PBE gives ordered Mg0.5Cd0.5SnO3 (No. 146) ((0001) plane strained biaxially by -1%) a strain normal to the (0001) plane of 0.827 %.
PBEsol gives PtAuIn4 (No. 166) ((0001) plane strained biaxially by +2.25%) a strain normal to the (0001) plane of -2.290 %.
rev-vdW-DF2 predicts that FeNbS4 (P-6m2) (+3% biaxial strain in the (0001) plane) has a strain normal to the (0001) plane of -1.428 %.
PBE+D3(BJ) predicts that 1T-NiTe2 (P-3m1) (-1% biaxial strain in the (0001) plane) has a strain normal to the (0001) plane of 1.072 %.
PBE+D3(BJ) gives CdCl2-type magnesium chloride ((0001) plane strained biaxially by +3%) a strain normal to the (0001) plane of -1.983 %.
PBEsol predicts that α-GeTe (R3m) (-1.5% biaxial strain in the (0001) plane) has a strain normal to the (0001) plane of 1.412 %.
PBE+D3(BJ) gives ordered InSe0.5S0.5 (No. 160) ((0001) plane strained biaxially by +1.5%) a strain normal to the (0001) plane of -1.281 %.
PBEsol gives ordered Sr0.5Ca0.5Mg2 (No. 186) ((0001) plane strained biaxially by -4.5%) a strain normal to the (0001) plane of 3.703 %.
PBE+D3(BJ) gives TiSeTe (No. 164) ((0001) plane strained biaxially by +1%) a strain normal to the (0001) plane of -0.859 %.
PBEsol gives rhombohedral antimony ((0001) plane strained biaxially by +0.75%) a strain normal to the (0001) plane of -0.800 %.
PBEsol predicts that CuPt-ordered In0.5Ga0.5As (No. 160) ((0001) plane strained biaxially by +2%) has a strain normal to the (0001) plane of -1.125 %.
PBE gives Sn2CSi (No. 160) ((0001) plane strained biaxially by +1%) a strain normal to the (0001) plane of -0.391 %.
r²SCAN predicts that Au3Cu3Sn2 (No. 187) ((0001) plane strained biaxially by +1%) has a strain normal to the (0001) plane of -1.100 %.
PBEsol gives ordered Sn1.5Ge1.5N4 (No. 174) ((0001) plane strained biaxially by -3%) a strain normal to the (0001) plane of 0.893 %.
PBE+D3(BJ) predicts that TiSnS4 (No. 164) ((0001) plane strained biaxially by +0.8%) has a strain normal to the (0001) plane of -0.522 %.
PBE gives ordered Sn0.25Si0.25Ge0.5 (No. 156) ((0001) plane strained biaxially by -2%) a strain normal to the (0001) plane of 0.806 %.